Simulation summary

Compound  Symmetry  Functional  Result
Na$_3$Cu$_{26}$  P2$_1$/m  r²SCAN+rVV10  magnetic moment 0.00 μ_B/atom
Na7GdBe8GaO4(AsO4)7  C2  DFT-r2SCAN  volume 12.2 Å^3/atom
NbTe (niobium monotelluride)  P6$_3$/m  DFT-r2SCAN  maximum local magnetic moment 0.65 μ_B; μ_0M_s 0.00 T; magnitude of the spin polarization at the Fermi level 0.00 %; energy advantage of parallel spin alignment over the best alternative arrangement -22 meV per magnetic atom
PbMg23N16  P1  r²SCANh  theoretical smallest direct band-gap energy E$_g$,dir 2.05 eV; theoretical density 3.29 g/cm³
Fe$_5$Rh$_2$Pd$_3$  C2/m  DFT-r2SCAN  theoretical density 9.79 g/cm³; E$_{compound}$ − E$_{competing}$ phases 52 meV per atom; cohesive energy E$_c$ 4.79 eV per atom; N(E$_F$) 0.51 per eV per atom
HoErLuYO6  Ibca  DFT-r2SCAN  theoretical density 7.97 g/cm³
Mg$_2$SnTe$_2$I$_2$  P-3m1  r²SCAN+rVV10  E$_{form}$ -0.85 eV per atom
ZrCoGaAl4  P4/mmm  DFT-r2SCAN  bulk modulus K 121 GPa